S at the Σ17 (410)[001] symmetric tilt grain boundary in fcc Cu, 1.26 solute atoms per nm²
functional: PBEsol
remark: the same calculation in r2SCAN missed its lab check
segregation energy from its most stable site in bulk Cu (negative if bound) (most stable site): -0.94 eV